## monoclinic Mg2Hg2S2SeTe [Cm, No. 8]
MACE-MPA-0 (machine-learned potential) results
bulk modulus: 41 GPa

## V2Ru [I4/mmm]
rMS-RPBEl results
volume: 13.3 Å³ per atom

## tetragonal BaIrGe [P4/nmm, No. 129]
PBEsol results
remark: without LO-TO splitting
highest zone-center phonon: 239 cm⁻¹

## hexagonal ScZr2Ge6 [P6/mmm, No. 191]
LAK results
calculated band gap: 0.00 eV

## trigonal Ru3As2 [P-3m1, No. 164]
PBEsol results
lowest optical phonon at the zone centre (negative if imaginary): 126.7 cm⁻¹

## rock-salt titanium(IV) carbide [Fm-3m, No. 225], +1% uniaxial strain parallel to [111]
HSE06 results
remark: without LO-TO splitting
highest zone-center phonon: 527 cm⁻¹

## rhombohedral Ti3Mo2 [R-3m, No. 166], (0001) plane strained biaxially by +2%, remaining dimensions unchanged
r²SCAN results
remark: without LO-TO splitting
highest zone-center phonon: 241 cm⁻¹

## hexagonal Nb4InAlC2 [P-6m2, No. 187]
WC results
density of states within about 0.2 eV of the Fermi level: 0.447 states/eV per atom

## tetragonal SnGeSe4 [P-42c, No. 112]
HISS results
hole mass (harmonic mean over directions): 0.463 m_e

## tetragonal InNbO4 (indium orthoniobate) [I4_1md, No. 109]
revPBE0 results
calculated band gap: 4.55 eV

## cubic Ag7Sn [Fm-3m, No. 225], (111) plane strained biaxially by +1.5%, remaining dimensions unchanged
r²SCAN results
density of states within about 0.2 eV of the Fermi level: 0.247 states/eV per atom
energy relative to the unstrained cell: 5.264 meV/atom
mean in-plane stress, positive in tension: 3.004 GPa

## tetragonal Na2GeN2 [I4/mmm, No. 139], -1.5% isotropic strain within the (100) plane
r²SCAN results
energy relative to the unstrained cell: 3.015 meV/atom
mean in-plane stress, positive in tension: -2.032 GPa

## orthorhombic AgInSTe [I2_12_12_1, No. 24]
PBEsol+D3(BJ) results
formation energy: -0.26 eV per atom

## orthorhombic Ba2Cu3O5 [Cmmm, No. 65]
HSE06 results
density of states within about 0.2 eV of the Fermi level: 0.266 states/eV per atom

## tetragonal BaSr2Zn [P4mm, No. 99]
MS2 results
remark: doubtful
mean Fermi velocity: 2.838 10⁵ m/s

## 15R-carborundum, uniaxial strain ∥ [11-20]: +1.6%, transverse dimensions constant
PBEsol results
lowest optical phonon at the zone centre (negative if imaginary): 160.3 cm⁻¹

## trigonal Ti2Mo2Se5Te3 [P3m1, No. 156], (0001) plane strained biaxially by +3%, remaining dimensions unchanged
r2SCAN+rVV10 results
remark: without LO-TO splitting
highest zone-center phonon: 318 cm⁻¹

## orthorhombic LiSi2P3 [Imm2, No. 44], applied [001]–[100] shear of +0.75%
SevenNet-l3i5 (machine-learned potential) results
energy relative to the unstrained cell: 0.126 meV/atom
shear stress: 0.282 GPa

## Ba3CaN2O [P4/mmm]
r²SCAN results
volume: 24.6 Å³ per atom

## tetragonal TiSnO4 [I-4m2, No. 119], +4.5% isotropic strain within the (001) plane
M08-HX results
calculated smallest direct gap: 7.470 eV

## PdAlTe4 [C2/m], -1.6% biaxial strain in the (001) plane
PET-OMAD-S (machine-learned potential) results
volume: 24.6 Å³ per atom

## tetragonal AgBiF4 [I4_1/amd, No. 141], +2.4% isotropic strain within the (001) plane
HSE06 results
calculated smallest direct gap: 5.151 eV
energy relative to the unstrained cell: 6.157 meV/atom
mean in-plane stress, positive in tension: 2.597 GPa

## rhombohedral MnHfO3 [R-3, No. 148], in the MnPtO3 lattice
PBEsol results
lowest optical phonon at the zone centre (negative if imaginary): 122.7 cm⁻¹

## Au3CoNi2O6 [C2/m]
SevenNet-l3i5 (machine-learned potential) results
remark: not the ground state
volume: 12.0 Å³ per atom